Compound	Case	Method	Ionization potential [eV]
paratellurite (TeO2)	(100) face, 12.1-Å-thick slab	mBEEF	6.20
pyrite-type GeN2(001) slab	11.7-Å-thick slab	LDA	5.33